First-principles data

compound; case; theory; remark; result
freestanding (001)-oriented Hf₀.₅Zr₀.₅O₂ thin film 6 cation layers thick, cut from the ferroelectric orthorhombic Pca2_1 phase; polar c axis, layer-by-layer Hf/Zr ordering, coverage of 2 H₂O on each face with 1 H⁺ relocated from the positive to the negative face, both per 26 Å²; r2SCAN+rVV10; "not checked against measurements; sensitive to the arrangement of H; the k-mesh can miss a band edge"; "EA (bulk band edge, positive polar face) 1.44 eV; electron affinity of the P− face measured from the bulk E_C 0.89 eV"
SiCl₂CH₃* → SiClCH₃* + Cl* step on the Si-terminated IrSi(011) slab (axes b < a < c); -; rev-vdW-DF2; this method missed its lab check; forward activation barrier from the adsorbed reactant 0.02 eV
gas-phase dissociative electron attachment e⁻ + AlMe(OMe) → AlMe + OCH3⁻; -; r2SCAN-D4//ωB97X-D3(BJ); not checked against measurements; minimum energy thermochemically required for the reaction at 0 K 2.09 eV
isolated slab with 6 metal-atom layers built from bulk antipolar Pbca HfO₂ in the (100) orientation; 1 O replaced with 1 NH per face per 26 Å² surface unit cell, indices based on a 10.0 × 5.2 × 5.0 Å unit cell; r2SCAN+rVV10; not checked against measurements; "effective coordination number (ECN) in cation layer 1 from the surface, top and bottom averaged 5.1; effective coordination number (ECN) in cation layer 2 from the surface, top and bottom averaged 6.1; effective coordination number (ECN) in cation layer 3 from the surface, top and bottom averaged 6.9"
NiSi(010) (clean surface, Pnma indexing, b = shortest axis); "Si atom (in ClSi; bonded to Cl, and to Ni and 2 Si of the surface) of reacted SiCl2 (split into ClSi (on Ni and Si) and Cl (on Si)), coverage = 0.89/nm2"; r2SCAN+rVV10; "the thin slab distorts; the surface is metastable, as it has a lower form; other products may be lower"; "d(Si–Cl) 2.07 Å; interatomic distance of the Si-Ni bond (adsorbate to substrate) 2.35 Å; shortest bond length Si-Si (to the surface) 2.39 Å; longest bond length Si-Si (to the surface) 2.41 Å; height above the topmost non-hydrogen atom of the adsorbate-free surface 1.2 Å"
α-gallium sesquioxide; Ga-site Na (Na_Ga); DD-RSH-CAM; -; "shortest Na–O separation, defect charge -2 2.11 Å; Na off-site displacement, q = -2 0.11 Å"
reaction IrO₄(g) + e⁻ → IrO₃⁺(g) + O⁻(g) + e⁻; -; CCSD(T)//ωB97X-D3(BJ); "not checked against measurements; some of this molecule's thresholds have a large triples correction"; minimum energy thermochemically required for the reaction at 0 K 11.37 eV
freestanding (0001)-oriented film of wurtzite ZnO (P63mc, 6 cation layers thick); 2×2 slab, positive and negative faces covered with NH₂⁻ and H⁺, respectively, at 2 per 36 Å² each; r2SCAN+rVV10; not checked against measurements; "average bond length of NH₂ coordinated to 2 cations on the positively polarized surface 2.08 Å; mean net charge from Bader analysis of NH₂ with 2 cation neighbours on the polarisation's positive face -0.56 e; avg. O bond length (O CN = 4, positive polar face) 1.99 Å; ⟨q_Bader⟩ of O_4c at the positive polar surface -1.26 e"